{"compound": "Ba3CrN3", "space_group": "P63/m", "system": "r2SCAN structure", "method": "HSE", "remark": "the structure isn't fully relaxed", "product ρλ of resistivity and mean free path (constant mean free path, along a) [×10⁻¹⁶ Ω m²]": 2130, "product ρλ of resistivity and mean free path (constant mean free path, along c) [×10⁻¹⁶ Ω m²]": 39.6, "product ρλ of resistivity and mean free path (constant mean free path, from the conductivity's mean over directions) [×10⁻¹⁶ Ω m²]": 115}
{"compound": "reactant-side complex in the vapor-phase reaction between Si(OCH3)3(CH2CH2CH3) and Si(OH)(OSiH3)3 (product Si(OCH3)2(CH2CH2CH3)(OSi(OSiH3)3), byproduct CH3OH)", "system": "singlet; second reactant: a molecular model of a lone silanol; surface modeled: silica", "method": "ωB97X-D3(BJ)", "Si-O distance (bond that the reaction breaks) [Å]": 1.65, "Si-O Mayer bond order (bond that the reaction breaks)": 1.07, "H-O distance (bond that the reaction breaks) [Å]": 0.98, "H-O Mayer bond order (bond that the reaction breaks)": 0.90, "Si-O distance (bond that the reaction forms) [Å]": 3.72, "Si-O Mayer bond order (bond that the reaction forms)": 0.00}
{"compound": "elementary step Mo(OH)F4* + H* → MoF4* + H2O* on Mo(110)", "method": "RPBE//rev-vdW-DF2", "remark": "this method puts whole depositions too far uphill", "reaction energy (each species adsorbed separately) [eV]": 0.69}
{"compound": "aqueous-phase scission of the germanium–silicon bond in Ge(SiH3)3-SiH3 (a molecular model for SiGe) by the HF2⁻ ion", "system": "direct mechanism with no adduct intermediate, 3 additional explicit waters, etchant concentration 1 mol/L", "method": "ωB97M-V/SMD//B3LYP-D4", "remark": "this method missed its lab check; ωB97M-V's barriers for Ge and SiGe are far above those from measured etch rates", "Gibbs energy barrier at 25 °C (largest rise from the reactants or any minimum reached first) [kJ/mol]": 177.6, "log10 of the Eyring rate per bond in s⁻¹ (25 °C, 1 mol/L of etchant)": -18.3, "log10 of the second-order Eyring rate constant per bond in L mol⁻¹ s⁻¹ (25 °C, dilute limit)": -18.3}
{"compound": "Si(100)-(2×1), with one NH2 and one H on each dimer, and every NH2 on the same side of the row", "system": "band of the scissor of NH2 bonded to Si (3 modes per cell) at the reacting site before the step N-H* + SiMe3(NMe2) → N-SiMe3* + HNMe2, 1.2 nm² cell", "method": "rev-vdW-DF2", "remark": "not checked against measurements", "infrared intensity (per cell, field normal to the surface) [km/mol]": 29}
{"compound": "Si28B6P4O75 model of BPSG with three B and two P for every 14 Si", "system": "reaction B-O + H2 → B-H + H-O of one molecule with one B-O bond, at one 1.35 Å bond chosen for a low-energy saddle point, where the B under attack has 3 O neighbours and the leaving O has 1 B and 1 Si, its other bond lying at 134° to this one", "method": "rev-vdW-DF2 on r2SCAN+rVV10 geometries", "remark": "the same calculation in r2SCAN+rVV10 missed its lab check on reaction energies; the glass is a bond-switching model; the attacked bond doesn't fully break", "reaction energy (from the free gas and the empty glass, negative if favourable) [eV]": 0.54}
{"compound": "aqueous [SiF4(OH)2]²⁻", "system": "octahedral, singlet", "method": "B3LYP-D4/C-PCM with no outer waters", "shortest bond length from Si to F [Å]": 1.727, "longest bond length from Si to F [Å]": 1.744, "bond length from Si to hydroxide [Å]": 1.769}
{"compound": "aqueous cleavage of the Sn-O bond of Sn(CH3)(OH)2-OSn(OH)2CH3 (a cluster model of a tin-oxo resist) by HF with H3O⁺", "system": "3 additional explicit water molecules, 1 M preassociated etchant, incoming ligand binds to the metal first", "method": "LC-ωPBE-D3(BJ)/SMD//B3LYP-D4", "remark": "this method missed its lab check; includes the metal's uptake of water; the metal may hold too few waters; forms with a further bridge, which can be much lower, were left out", "Gibbs energy of the reactant complex relative to the separated reactants (25 °C) [kJ/mol]": -52.0, "Gibbs energy of the first transition state relative to the separated reactants (Sn-F forms, 25 °C) [kJ/mol]": -16.7, "Gibbs energy of the intermediate relative to the separated reactants (with the bond whole and a new group other than water on the metal, 25 °C) [kJ/mol]": -77.9, "Gibbs energy of the second transition state relative to the separated reactants (Sn-O breaks, 25 °C) [kJ/mol]": -34.0, "Gibbs energy of the product complex relative to the separated reactants (25 °C) [kJ/mol]": -49.8}
{"compound": "cyclo[C(CH2CH3)(O)CHCHCHCH]* → CH3CH2C(O)CHCHCHCH* on Ir(111)", "method": "rev-vdW-DF2", "remark": "not checked against measurements", "reaction energy (each species adsorbed separately) [eV]": -0.16}
{"compound": "gas-phase dissociative ionization e⁻ + Et2S2 → CH3CH2SSCH2CH2⁺ (rearranged) + H + 2 e⁻", "system": "parent molecule: diethyl disulfide", "method": "PBE0-D3(BJ)//ωB97X-D3(BJ)", "remark": "not checked against measurements", "thermochemical threshold energy at 0 K [eV]": 10.35}
{"compound": "rearranged form of amorphous HfO2 with F, after adsorbing 1.7 HF per nm²", "system": "removal of one surface atom as H2O(g), 1.20 nm² cell", "method": "r2SCAN+rVV10", "remark": "not checked against measurements; a rebuilt layer, which a real surface needn't reach; an upper bound; one patch of a glass that a learned potential made", "removal energy (at the easiest site found, with any ligands taken from the surface) [eV]": 1.43}
{"compound": "wurtzite Zn0.67Mg0.33O with tin substituted on 4.17% of cation sites and a compensating cation-vacancy concentration of 4.17% of cation sites", "system": "zero stress, single Zn28Mg16Sn2O48 SQS, monodomain state", "method": "GGA-PBEsol", "remark": "the same calculation in r2SCAN+rVV10 missed its lab check", "piezoelectric constant d31 [pm/V]": -23.0, "piezoelectric constant d15 [pm/V]": -9.1}
{"compound": "amorphous mixed oxide of indium, gallium and zinc in the atomic proportions 1:1:2", "system": "In atom (bonded to 6 O at 2.09 to 2.26 Å), quenched structure 2, no defects", "method": "LAK on r2SCAN geometries", "remark": "such values missed their lab check, which had only other elements; a learned potential made the glass; the sign means little, as η is near 1", "quadrupole coupling C_Q of ¹¹⁵In [MHz]": -215}
{"compound": "the aqueous cleavage of the Ge-H bond of GeH(SiH3)(OH)-H (a cluster model of SiGe) by OH⁻", "system": "3 further explicit waters, etchant at 1 mol/L, associative path", "method": "r2SCAN-D4/SMD//B3LYP-D4", "remark": "this method missed its lab check; rough, as its top isn't a saddle; ωB97M-V's barriers for Ge and SiGe are far above those from measured etch rates", "Gibbs energy barrier at 25 °C (largest rise from the reactants or any minimum reached first) [kJ/mol]": 93.9, "log10 of the Eyring rate per bond in s⁻¹ (25 °C, 1 mol/L of etchant)": -3.7}
{"compound": "Ta in place of one Co atom 4.1 Å below the Al/Co-terminated CoAl(110) surface", "method": "BEEF-vdW on rescaled rev-vdW-DF2 geometries", "remark": "the same calculation in rev-vdW-DF2 missed its lab check on pure metals; run without spin, though it may be magnetic", "substitution energy (Ta taken from solid Ta, Co returned to ferromagnetic solid Co) [eV]": 2.80}
{"compound": "oxygen atom at a regular site near the amorphous SiO2/amorphous InGaZnO4 interface, structural model 2", "system": "0.4 Å into the amorphous SiO2 from interface 1, total charge +1, reaction: O-H → H on another O, sought towards the channel's middle", "method": "r²SCAN", "remark": "one path at one site in one model; not checked against measurements", "forward barrier [eV]": 0.18, "reverse barrier [eV]": 0.18, "reaction energy (final less initial state) [eV]": 0.00}
{"compound": "SiBrCl2* → SiBrCl* + Cl* on the Si-terminated Mo3Si(110) surface", "method": "harmonic transition-state theory on optB88-vdW//rev-vdW-DF2", "remark": "the same calculation in rev-vdW-DF2 missed its lab check on barriers", "log10 of the forward rate constant in s⁻¹ (200 °C)": 9.3, "log10 of the forward rate constant in s⁻¹ (300 °C)": 9.9, "log10 of the forward rate constant in s⁻¹ (400 °C)": 10.4, "log10 of the backward rate constant in s⁻¹ (300 °C, per site at unit coverages)": 11.1}
{"compound": "gas-phase reaction ScCp2(iBu) → ScCp2 + iBu", "method": "a collision-limit estimate on r2SCAN-D4//PBE0-D3(BJ)", "remark": "not checked against measurements", "log10 of an upper bound on the high-pressure rate constant in s⁻¹ (200 °C)": -4.5, "log10 of an upper bound on the high-pressure rate constant in s⁻¹ (300 °C)": 0.0, "log10 of an upper bound on the high-pressure rate constant in s⁻¹ (400 °C)": 3.1}
{"compound": "3C-SiC", "space_group": "#216", "system": "Ge_Si center, uncharged defects, concentration 1×10^20 cm^-3", "method": "r2SCAN + T-matrix and Boltzmann transport", "remark": "this method missed its lab check", "mean phonon-defect scattering rate from the mass change alone (2 THz) [ns⁻¹]": 0.19, "mean phonon-defect scattering rate from the mass change alone (3 THz) [ns⁻¹]": 1.2, "mean phonon-defect scattering rate from the mass change alone (4 THz) [ns⁻¹]": 5.6, "mean phonon-defect scattering rate from the mass change alone (6 THz) [ns⁻¹]": 100, "mean phonon-defect scattering rate from the mass change alone (8 THz) [ns⁻¹]": 120, "mean phonon-defect scattering rate from the mass change alone (12 THz) [ns⁻¹]": 50}
{"compound": "gas-phase reaction Mg(tBu)2 → Mg(tBu) + tBu", "method": "a collision-limit estimate on ωB97M(2)//PBE0-D3(BJ)", "remark": "not checked against measurements", "log10 of an upper bound on the high-pressure rate constant in s⁻¹ (200 °C)": -1.7, "log10 of an upper bound on the high-pressure rate constant in s⁻¹ (300 °C)": 2.1, "log10 of an upper bound on the high-pressure rate constant in s⁻¹ (400 °C)": 4.7}
{"compound": "5-layer stack of MoS2 in AbA BcB CaC AcA CaC stacking", "system": "stacking listed bottom to top, anions in uppercase", "method": "rev-vdW-DF2", "remark": "not checked against measurements", "spacing between the facing atomic planes of layers 1 and 2 (from the bottom) [Å]": 3.017, "spacing between the facing atomic planes of layers 2 and 3 (from the bottom) [Å]": 3.016, "spacing between the facing atomic planes of layers 3 and 4 (from the bottom) [Å]": 3.040, "spacing between the facing atomic planes of layers 4 and 5 (from the bottom) [Å]": 3.041}
{"compound": "zinc-blende InP", "system": "Na_i center", "method": "DD-RSH-CAM", "remark": "a lower state may be missing; this method missed its lab check", "highest stable charge [e]": 1, "lowest stable charge [e]": 0.00}
{"compound": "P21/c HfO2 co-doped with 6.25% Ta on the cation sublattice and 3.12% N on the anion sublattice", "system": "zero pressure, one Hf30Ta2O62N2 SQS", "method": "r²SCAN", "remark": "not checked against measurements", "mean optical permittivity": 4.71}
{"compound": "gaseous PhCOOH", "system": "name: benzoic acid", "method": "PBE0-D3(BJ)//ωB97X-D3(BJ)", "remark": "not checked against measurements", "anion vertical detachment energy [eV]": 0.51}